According to WC, BaSrZr<sub>2</sub>O<sub>6</sub> (space group No. 123) (remark: doubtful: it includes the strain energy of another functional's geometry) has a formation energy per atom of -3.49 eV/atom.
According to LDA, ordered Ge<sub>0.125</sub>Si<sub>0.875</sub> (space group No. 6) (applied [010]–[100] shear of +4.5%) (remark: without LO-TO splitting) has a highest optical phonon frequency at Γ of 509 cm-1.
According to PBE+U, Li<sub>2</sub>MnSi<sub>2</sub>O<sub>6</sub> (space group No. 15) has a formation energy per atom of -2.81 eV/atom.
According to PBEsol, HfSn<sub>3</sub>O<sub>8</sub> (space group No. 21) has a volume per atom of 13.8 Å³ per atom.
At the PBE level, a sheet of TaReS<sub>4</sub> shows a valence band maximum below the vacuum level of 5.70 eV.
According to r2SCAN+rVV10, zinc blende Si<sub>0.5</sub>Ge<sub>0.5</sub> has a calculated minimum direct band gap of 2.209 eV.
According to PBE, TbCoGa<sub>3</sub> (space group No. 221) has a formation energy per atom of -0.49 eV/atom.
According to LDA, InNbS<sub>4</sub> (space group No. 166) (external pressure of 10 GPa) has a calculated band gap E<sub>g</sub> of 0.00 eV.
At the PBEsol level, GePdO<sub>2</sub> (space group No. 123) shows a DOS within ~0.2 eV of E<sub>F</sub> of 0.422 states/eV per atom, an average Fermi velocity of 4.038 10⁵ m/s, a Voigt–Reuss–Hill shear modulus of 29.18 GPa, a polycrystalline Young's modulus (Hill) of 82.00 GPa, a C<sub>11</sub> of 362.8 GPa and a C<sub>12</sub> of 164.4 GPa.
At the r2SCAN level, AlGa<sub>2</sub>P<sub>3</sub> (space group No. 156) shows a volume per atom of 20.3 Å³ per atom.
At the rev-vdW-DF2 level, Zr<sub>3</sub>GeO<sub>8</sub> (space group No. 10) shows an orientationally averaged effective hole mass (harmonic average) of 2.007 m_e.
According to PBEsol, ZrTaCN (space group No. 123) has a C<sub>13</sub> of 105.7 GPa, a C<sub>33</sub> of 744.9 GPa, a C<sub>44</sub> of 163.2 GPa, a Poisson's ratio ν<sub>H</sub> in the Hill approximation of 0.233, a longitudinal sound velocity v<sub>l</sub> (polycrystalline) of 7.158 km/s and a transverse sound velocity v<sub>t</sub> of the polycrystalline aggregate of 4.224 km/s.